DFT results

| Formula | System | Method | Remark | Result |
|---|---|---|---|---|
| slab model of the monoclinic HfO2 (111) surface (P21/c, free-standing, 3 cation layers) | after adsorption of 4 H2O per 49 Å² on each of the two surfaces | r2SCAN+rVV10 | not checked against measurements; sensitive to the arrangement of H; the k-mesh can miss a band edge | mean IE of the two faces 6.34 eV; χ (mean of both faces) 1.39 eV; calculated electronic band gap (counting any surface states) 4.9 eV |
| substrate-free Hf0.5Zr0.5O2 film with a thickness of 4 cation layers, cut parallel to the (011) plane of the polar Pca21 crystal | P_s along c, interleaved Hf and Zr atomic layers, nothing adsorbed | r2SCAN+rVV10 | not checked against measurements; it may have no barrier to the lower form; only metastable; the k-mesh can miss a band edge | ionization potential E_vac − E_VBM at the positively polarized surface 5.82 eV; ionisation energy at the polarisation's negative face 6.32 eV; χ (P⁺ surface) 1.78 eV; electron affinity (negative polarization face) 2.28 eV; calculated electronic band gap (counting any surface states) 4.0 eV |
| slab model of the monoclinic ZrO2 (011) surface (P21/c, free-standing, 8 cation layers) | bare 1×2 slab | r2SCAN+rVV10 | not checked against measurements; the k-mesh can miss a band edge | mean IE of the two faces 6.31 eV; χ (mean of both faces) 2.11 eV; calculated electronic band gap (counting any surface states) 4.2 eV |